First-principles data

crystal; system; method; remark; result
amorphous HfO2 with 6.7 OH per nm²; reaction O-H* + InCp → O-In* + CpH (InCp = (cyclopentadienyl)indium), 1.19 nm² cell, gas at 10 Pa; transition-state theory on ωB97M-V//r2SCAN+rVV10; "r2SCAN+rVV10 missed its lab check on sticking probabilities; one patch of a glass that a learned potential made"; "base-10 logarithm of the per-site net rate in s⁻¹ at 150 °C, assuming no competing reactions -1.3; base-10 logarithm of the per-site net rate in s⁻¹ at 250 °C, assuming no competing reactions -1.0; base-10 logarithm of the per-site net rate in s⁻¹ at 350 °C, assuming no competing reactions -0.8; base-10 logarithm of the per-site net rate in s⁻¹ at 450 °C, assuming no competing reactions -0.7"
TiN(100) (clean surface); reaction Rh(acac)3 → Rh(acac)2* + acac* (Rh(acac)3 = tris(acetylacetonato)rhodium), lateral cell area: 1.78 nm²; rev-vdW-DF2//r2SCAN+rVV10; "r2SCAN+rVV10 missed its lab check on barriers; a higher saddle may lie on the way; crowded by its periodic images; the adsorbed molecule has a nearly broken bond"; E_a from the adsorbed state 0.57 eV
amorphous MoO3 with 4.1 OH per nm² (a model of molybdenum's native oxide), carrying the product of Ru(cymene)(chd) → Ru(cymene)* + chd; H2 adsorbed, lateral cell area: 1.46 nm²; r2SCAN+rVV10; "not checked against measurements; includes a rearrangement of the surface; one patch of a glass that a learned potential made; the precursor's own reaction is doubtful"; ΔE_ads for the molecularly adsorbed state (negative = stable) -0.20 eV
OH-terminated a-WO₃ (4.1 OH/nm²) as a model for tungsten native oxide; "reaction MoCl5 → MoCl4* + Cl* at a full inhibitor layer of acetic acid (bound by AcOH + OH* → C2H3O2* + H2O; 3.4 per nm²), less one molecule per cell,, surface cell area 1.46 nm², p = 10 Pa"; transition-state theory on optB88-vdW//r2SCAN+rVV10; "not checked against measurements; a higher saddle may lie on the way; an unconfirmed saddle; one patch of a glass that a learned potential made; the product can fall back, so it assumes a further step that takes 1 s; with estimated vibrations"; "base-10 logarithm of the per-site net rate in s⁻¹ at 250 °C, assuming no competing reactions -0.9; base-10 logarithm of the per-site net rate in s⁻¹ at 400 °C, assuming no competing reactions -3.7; base-10 logarithm of the per-site net rate in s⁻¹ at 550 °C, assuming no competing reactions -5.4"
a-Al₂O₃ (F coverage: 7.2 nm⁻²); reaction Ru(dmbd)(CO)3 → Ru(dmbd)(CO)2* + CO (Ru(dmbd)(CO)3 = tricarbonyl(2,3-dimethylbutadiene)ruthenium), surface cell area 1.11 nm², p = 10 Pa; transition-state theory on HSE06-D3(BJ)//r2SCAN+rVV10; "r2SCAN+rVV10 missed its lab check on sticking probabilities; one patch of a glass that a learned potential made; the slab has a lower form"; "Arrhenius activation energy of the surface reaction starting from the adsorbed state at 250 °C 1.56 eV; log10[k(250 °C)/s⁻¹] for the adsorbed precursor state reacting -1.3; log10 of the reverse rate constant in s⁻¹ at 250 °C 10.3; log10 of the reaction probability per impingement at T = 250 °C -9.0"
bare tungsten(110); "dimethylbis(methylcyclopentadienyl)hafnium adsorbed on a full inhibitor layer of acetic acid (bound by AcOH → C2H3O2* + ½ H2; 7.4 per nm²), less one molecule per cell,, surface cell area 1.48 nm², p = 10 Pa"; transition-state theory on rev-vdW-DF2//r2SCAN+rVV10; "not checked against measurements; its electronic state is in doubt; with estimated vibrations"; base-10 logarithm of the equilibrium fractional coverage of the intact adsorbate at 250 °C, without reactions -11.7
Si(100)(2×1) saturated with one NH₂/H pair per dimer (all NH₂ on one side of the row); reaction Ru(tmm)(CO)3 → Ru(tmm)(CO)2* + CO (Ru(tmm)(CO)3 = tricarbonyl(trimethylenemethane)ruthenium), lateral cell area: 1.18 nm²; r2SCAN+rVV10; not checked against measurements; "adsorbed-product state energy with respect to the isolated reactants 0.44 eV; reaction energy between isolated reactants and isolated products 0.63 eV; energy cost of desorbing the volatile by-product 0.19 eV"
product state of O-H* + Ru(cymene)(chd) → O-Ru(cymene)(chd·H)* on amorphous SiO₂ with 4.1 OH per nm²; reaction Ru(cymene)(chd·H)* + H2 → Ru(chd·H)(H2)* + cymene (with further changes of bonds), surface cell area 1.45 nm², p = 10 Pa; transition-state theory on optB88-vdW//r2SCAN+rVV10; "not checked against measurements; a lower path may exist; one patch of a glass that a learned potential made; other bonds change too; the precursor's own reaction is doubtful; the saddle covers only part of the step; the slab has a lower form; with estimated vibrations"; "base-10 logarithm of the per-site net rate in s⁻¹ at 150 °C, assuming no competing reactions -11.5; base-10 logarithm of the per-site net rate in s⁻¹ at 250 °C, assuming no competing reactions -7.9; base-10 logarithm of the per-site net rate in s⁻¹ at 350 °C, assuming no competing reactions -5.6; base-10 logarithm of the per-site net rate in s⁻¹ at 450 °C, assuming no competing reactions -4.1"
bare molybdenum(110); "reaction InCp → C5H4In* + H* (by C-H scission; InCp = (cyclopentadienyl)indium) at a full inhibitor layer of butanethiol (bound by BuSH → C4H9S* + ½ H2; 5.9 per nm²), less one molecule per cell,, lateral cell area: 1.54 nm²"; r2SCAN+rVV10; not checked against measurements; adsorbed-product state energy with respect to the isolated reactants -1.15 eV
bare Cu(111); "reaction RuO4 → RuO3* + O* at a full inhibitor layer of butyltrihydroxysilane (bound by Si(nBu)(OH)3 → SiC4H11O3* + ½ H2; 5.4 per nm²), less one molecule per cell,, 1.48 nm² cell, gas at 10 Pa"; transition-state theory on r2SCAN+rVV10; "not checked against measurements; from a constrained structure, not a true saddle; the inhibitors move aside, over an unknown barrier; the rate leaves out the wait in a deeper state, so may be far too fast; the reference layer relaxed to a lower form; the top may be a constrained point on the way into the layer; with estimated vibrations"; "log10 of the first-order pre-exponential factor for reaction of the adsorbed species in s⁻¹ at 250 °C 11.9; log10[k(250 °C)/s⁻¹] for the adsorbed precursor state reacting 9.6"
bare ruthenium(0001); "HfCl4 adsorbed on a full inhibitor layer of octylphosphonic acid (bound by OctPO3H2 → PC8H18O3* + ½ H2; 5.7 per nm²), less one molecule per cell,, lateral cell area: 1.57 nm²"; r2SCAN+rVV10; "the adsorbed precursor has a lower state, perhaps behind a barrier; the reference layer relaxed to a lower form"; "closest Hf···H contact, Hf of the molecule to H of an inhibitor 3.22 Å; h(Hf) of the precursor above the uppermost heavy atom of the unperturbed layer -0.3 Å; Bader charge of the adsorbate -0.05 e"
β-Si₃N₄(0001) slab with coverages of 6.0 nm⁻² for Si-H and 6.0 nm⁻² for NH; reaction Si-H* + HfCp(NMe2)3 → Si-Hf(C5H5)(NMe2)2* + HNMe2 (HfCp(NMe2)3 = (cyclopentadienyl)tris(dimethylamido)hafnium), lateral cell area: 1.50 nm²; rev-vdW-DF2//r2SCAN+rVV10; not checked against measurements; reaction energy between isolated reactants and isolated products 0.86 eV
bare cobalt(0001); "MoCl5 adsorbed on a full inhibitor layer of ethanol (bound by EtOH → C2H5O* + ½ H2; 5.4 per nm²), less one molecule per cell,, lateral cell area: 1.47 nm²"; transition-state theory on rev-vdW-DF2//r2SCAN+rVV10; "not checked against measurements; the reference layer relaxed to a lower form; with estimated vibrations"; "Arrhenius desorption activation energy of the intact molecule at 400 °C 2.83 eV; log10 of the rate constant for non-dissociative desorption in s⁻¹ at 250 °C -9.4; log10 of the rate constant for non-dissociative desorption in s⁻¹ at 400 °C -3.3; log10 of the rate constant for non-dissociative desorption in s⁻¹ at 550 °C 0.6"